Simulation summary

O vacancy with added F near the SiO2/Si(001) interface (model 3), 5.6 Å into the a-SiO2 from interface 1
functional: HISS
remark: one site in one model; shallow levels aren't counted
thermodynamically stable charge state with the Fermi level at the Si valence band maximum: 1 e
stable charge q with the Fermi energy at the bottom of the Si conduction band: 0.00 e